| crystal | space group | system | theory | remark | result |
|---|---|---|---|---|---|
| the gas-phase reaction Hf(MeCp)2Me(OMe) + HF → Hf(MeCp)2F(OMe) + CH4 | - | - | transition-state theory on PBE0-D3(BJ) | not checked against measurements; the barrier from the reactants' complex may be much higher | log10 of the rate per molecule in s⁻¹ under 100 Pa of the co-reactant (200 °C) 1.3; log10 of the rate per molecule in s⁻¹ under 100 Pa of the co-reactant (300 °C) 1.5; log10 of the rate per molecule in s⁻¹ under 100 Pa of the co-reactant (400 °C) 1.6 |
| Ir(111), with a quarter layer of O in fcc hollows (2×2) | - | surface O atom (bonded to 3 Ir, and to Si of the adsorbate; 0.2 Å above the adsorbate-free surface's top heavy atom) beside intact adsorbed SiH2I2, coverage 0.98 per nm² | PBEsol ΔSCF on r²SCAN+rVV10 geometries | its lab check passed, but had no case like this; at best metastable, as a reacted form is lower | core-level O 1s binding energy (from the Fermi level, calibrated to one measured line) 530.90 eV |
| hexagonal rhenium diboride | - | single-crystalline, specularity parameter p = 0, average over crystal orientations | PBEsol + a Boltzmann size-effect model | not checked against measurements; its bulk resistivity comes from a calculation that missed its lab check | thin-film resistivity at 295 K (5 nm thick) 22.4 μΩ cm; thin-film resistivity at 295 K (10 nm thick) 15.9 μΩ cm; thin-film resistivity at 295 K (20 nm thick) 12.3 μΩ cm; thin-film resistivity at 295 K (50 nm thick) 10.1 μΩ cm |
| InGaZnO4 in the amorphous state | - | O atom (neighbours Ga at 1.90 Å (which has 5 O), Zn at 2.01 Å (5 O), In at 2.12 Å (6 O), Zn at 2.44 Å (4 O), In at 2.64 Å (6 O); 2.62 Å from the defect) at interstitial H (charge -1; as H on metal; nearest metals Zn at 1.6 Å, In at 2.1 Å, Zn at 2.8 Å, In at 3.0 Å and Ga at 3.3 Å) | r²SCAN ΔSCF | not checked against measurements; a learned potential made the glass; usually not the lowest form at this charge; without the cell's charged background, about 0.2 eV higher per unit of positive charge | core-level O 1s binding-energy shift (relative to its element's mean in the defect-free film) -0.55 eV |
| B in place of one N atom 4.8 Å below the N-terminated ε-TaN(10-11) surface | - | - | BEEF-vdW on rescaled rev-vdW-DF2 geometries | the same calculation in rev-vdW-DF2 missed its lab check on pure metals | substitution energy (B taken from gaseous BH3 minus 3/2 H2, N returned to gaseous NH3 minus 3/2 H2) 0.82 eV |
| interstitial N in a stack of amorphous Al2O3 sandwiched between W(110) electrodes, with an excess of 6.2 O per nm² | - | interface #1, 1.3 Å from the electrode's outermost atomic layer, 8.8×10¹³/cm² | r2SCAN | one site in one model; the defect moves or rebonds away from this site | number of Bader electrons that the electrode gains from the defect -1.30; length of the N atom's shortest bond, to Al 1.86 Å; Bader charge of the N atom -1.72 e |
| rutile SnO2 | P42/mnm | Fe on Sn's site, charge +1, spin 3/2, about D2h symmetry, nucleus: Sn with 6 O at 2.06 to 2.09 Å, 5.86 Å from the atom with the most spin, mean of 4 alike | DD-PBE0 on HSE06 geometries | the ground state is unsure | net spin on the atom (in its Voronoi cell) 0.000 electrons |
| Dy2O3 | Ia-3 | Ca on Dy's site, on the 8a site with 6 O neighbours at a mean 2.28 Å | r2SCAN | - | unpaired electrons outside 4f shells (charge 0) 1; unpaired electrons outside 4f shells (charge -1) 0.0 |
| rhombohedral lanthanum aluminium oxide | - | interstitial C diffusion, path: the lowest for long-range travel within one plane, charge +4 | HSE06 | not checked against measurements | migration barrier 2.01 eV |
| surface decomposition of CH2NH* to CH2N* + H* on the Si termination of TiSi2(111) in the C54 phase | - | - | rev-vdW-DF2 | not checked against measurements | reaction energy (each species adsorbed separately) 0.25 eV |
| zircon (ZrSiO4) | - | P on the Si site, lowest formation energy configuration for each q | r2SCAN | not checked against measurements | lowest principal value of the elastic dipole (positive if it expands the crystal) (charge +1, Fermi level at the valence band top) -5.7 eV; middle principal value of the elastic dipole (positive if it expands the crystal) (charge +1, Fermi level at the valence band top) -1.4 eV; highest principal value of the elastic dipole (positive if it expands the crystal) (charge +1, Fermi level at the valence band top) -1.4 eV |
| surface reaction CHCHCO_ads → CHCHC_ads + O_ads on single-crystal Rh(211) | - | - | harmonic transition-state theory on RPBE//rev-vdW-DF2 | - | log10 of the forward rate constant in s⁻¹ (200 °C) 1.5; log10 of the forward rate constant in s⁻¹ (300 °C) 3.4; log10 of the forward rate constant in s⁻¹ (400 °C) 4.8; log10 of the backward rate constant in s⁻¹ (300 °C, per site at unit coverages) -0.8 |
| diamond cubic elemental silicon | - | substitutional Sn paired with interstitial Fe, charge +1, spin 3/2, about C2v symmetry, nucleus: Si with 4 Si at 2.35 to 2.36 Å, 4.55 Å from the atom with the most spin, mean of 2 alike | HSE06 | - | net spin on the atom (in its Voronoi cell) 0.005 electrons; net s spin on the atom (in its PAW sphere) 0.001 electrons; net p spin on the atom (in its PAW sphere) 0.003 electrons |
| β-gallium sesquioxide | - | interstitial N, charge +2, C1 symmetry, local vibrational mode: the highest of 2, mainly a stretch of O-N | r2SCAN | its lab check passed, but had no case like this | harmonic wavenumber 1281 cm-1; harmonic wavenumber (¹⁵N in place of ¹⁴N at the defect's N) 1256 cm-1; harmonic wavenumber (¹⁸O in place of ¹⁶O at an O 1.30 Å from the defect's N) 1255 cm-1 |
| dissociation of an isolated CHF2CF2 molecule into CHF2CF and F⁻ upon capture of a free electron | - | parent molecule: 1,1,2,2-tetrafluoroethyl radical | B2GP-PLYP-D3(BJ)//ωB97X-D3(BJ) | not checked against measurements | thermochemical threshold energy at 0 K 1.47 eV |
| N2_ads on ruthenium (0001) | - | - | rev-vdW-DF2 | this method missed its lab check on binding energies | harmonic free energy of adsorption at 10 Pa (200 °C) 0.36 eV; harmonic free energy of adsorption at 10 Pa (300 °C) 0.58 eV; harmonic free energy of adsorption at 10 Pa (400 °C) 0.80 eV |
| Si_In in free-standing monolayer InSe | - | - | rev-vdW-DF2 | a shallow level, mostly set by the cell's size; depends on the cell's size; such values missed their lab check | transition level above valence band (+1/0) 1.09 eV; transition level below conduction band (+1/0) 0.37 eV; transition level relative to the vacuum level (+1/0) -5.06 eV |
| CoCp(CO)2 adsorbed on Co/Si-terminated CoSi2(110) | - | - | rev-vdW-DF2 | this method missed its lab check on binding energies | harmonic free energy of adsorption at 10 Pa (200 °C) -0.42 eV; harmonic free energy of adsorption at 10 Pa (300 °C) -0.13 eV; harmonic free energy of adsorption at 10 Pa (400 °C) 0.15 eV |
| amorphous SiO2 with 4.1 OH per nm² | - | Si atom (in C3H7ClSi; bonded to C and Cl, and to 2 O of the surface) of the adsorbed product of the step O-H* + O-Si(nPr)Cl2* → (O)2Si(nPr)Cl* + HCl (earlier: Si(nPr)Cl3 binds at O-H and loses Cl as HCl), coverage 0.69 per nm² | r²SCAN on r²SCAN+rVV10 geometries | one small patch, and a learned potential made the glass; the surface is metastable, as it has a lower form; the product may have lower forms | Bader charge of Si (ground state) 3.02 e; Bader charge of Si (with the core hole, counting its charge) 2.64 e; adsorbate's gain of Bader electrons with the core hole (which overstates the charge transfer) 0.38 |
| AlN (aluminium nitride) | P6_3mc, #186 | recoil event initiated on the nitrogen sublattice, wurtzite-type, 192-atom supercell at 0 K, recoil atom 4-fold coordinated by Al, launched along [-1 0.57 0.43 0.55], 33° from head-on with a bonding partner, Al atom 1.6 Å along the launch line and 1.0 Å off it | r²SCAN molecular dynamics | not checked against measurements | threshold displacement energy (for any lasting damage) 19.7 eV; threshold displacement energy (for a Frenkel pair, not necessarily of the struck atom) 19.7 eV |
| abstraction reaction Ga(CH3)3 + OH → Ga(CH2)(CH3)2 + H2O in the gas phase | - | - | transition-state theory with Eckart tunneling on PW6B95-D3(BJ)//ωB97X-D3(BJ) | in ωB97M-V at 300 °C it's limited by collisions, so only an upper bound; overstated, as the saddle lies below the reactants | log10 of the rate constant in cm³ molecule⁻¹ s⁻¹ (100 °C, high-pressure limit) -9.2; log10 of the rate constant in cm³ molecule⁻¹ s⁻¹ (200 °C, high-pressure limit) -9.2; log10 of the rate constant in cm³ molecule⁻¹ s⁻¹ (300 °C, high-pressure limit) -9.2; log10 of the rate constant in cm³ molecule⁻¹ s⁻¹ (400 °C, high-pressure limit) -9.4 |
| wurtzite gallium mononitride | P6_3mc, #186 | Cd on the Ga site, M_tot = 1 μ_B at q = 0, M_tot = 0 μ_B at q = -1 | HSE06 | from an extrapolated curve; such barriers missed their lab check, and real ones can be far lower | classical capture barrier from the configuration-coordinate curves (hole capture at charge -1) 0.02 eV; Marcus capture barrier (hole capture at charge -1) 0.01 eV |
| Al(N(CH3)2)(C2H5)* → Al(C2H5)* + N(CH3)2* on the Al-terminated Al3Ti(110) surface | - | - | optB88-vdW//rev-vdW-DF2 | this method puts whole depositions too far uphill | reaction energy (each species adsorbed separately) 0.28 eV |
| reaction Mo((CH3)3CNH)(NH2)* → Mo((CH3)3CNH2)(NH)* on Mo/N-terminated β-Mo2N(001) | - | - | harmonic transition-state theory on rev-vdW-DF2 | this method missed its lab check on barriers; the program warned about an electronic state | log10 of the forward rate constant in s⁻¹ (200 °C) -7.3; log10 of the forward rate constant in s⁻¹ (300 °C) -3.6; log10 of the forward rate constant in s⁻¹ (400 °C) -1.0 |